Computed values

BiAgCa<sub>2</sub> in P4/mmm by r2SCAN+rVV10 -> V<sub>zz</sub> at the Bi nucleus -26.0 ×10²¹ V/m², EFG asymmetry (Bi) 0.00, absolute value of eQV_zz/h at the bismuth nucleus 265 MHz, highest-frequency Bi NQR line 44.1 MHz